Computed values

Crystal; System; Functional; Remark; Isotropic ¹⁷⁷Hf hyperfine coupling a [MHz]; Axial ¹⁷⁷Hf hyperfine coupling b (A∥ = a + 2b) [MHz]
ferroelectric orthorhombic HfO2; pair made of N on the O site and a missing O atom, charge 0, spin 1/2, on the O site with 3 Hf at a mean 2.10 Å and the O site with 4 Hf at a mean 2.18 Å, about C1 symmetry, nucleus: Hf with 6 O at 2.06 to 2.26 Å and 1 N at 2.14 Å, 6.39 Å from the atom with the most spin; DD-PBE0 on HSE06 geometries; "hardly checked against measurements for such a metal; the electron may be partly the host's own; the orbital term is left out, and may be large; the isotropic part lacks core polarization"; 26.9; 0.89